Cd<sub>4</sub>ZnS<sub>5</sub> (cadmium zinc sulfide) (R3m) / a fit to the RPA's screening (on r2SCAN's bands) / range-separation parameter of the model dielectric function: 1.23 Å⁻¹
ZnAg<sub>2</sub>SiTe<sub>4</sub> (I-4) / a fit to the RPA's screening (on r2SCAN's bands) / range-separation parameter of the model dielectric function: 1.17 Å⁻¹
Ca4Al2Si2O11 (C2) / a fit to the RPA's screening (on r2SCAN's bands) / range-separation parameter of the model dielectric function: 1.47 Å⁻¹
ScLiSiO<sub>4</sub> (Pnma) / a fit to the RPA's screening (on r2SCAN's bands) / range-separation parameter of the model dielectric function: 1.42 Å⁻¹
CuAu-I ordered GaInAs<sub>2</sub> / a fit to the RPA's screening (on r2SCAN's bands) / range-separation parameter of the model dielectric function: 1.18 Å⁻¹
LaAg5F8 (I-4m2) / a fit to the RPA's screening (on r2SCAN's bands) / range-separation parameter of the model dielectric function: 1.40 Å⁻¹
Hf<sub>3</sub>Sr<sub>4</sub>GeO<sub>12</sub> (P-1) / a fit to the RPA's screening (on r2SCAN's bands) / range-separation parameter of the model dielectric function: 1.44 Å⁻¹
tetragonal GaAgS<sub>2</sub> / a fit to the RPA's screening (on r2SCAN's bands) / range-separation parameter of the model dielectric function: 1.26 Å⁻¹